When MgAg4As2 [R-3m] is calculated with PBEsol, the calculated bandgap energy is 0.00 eV.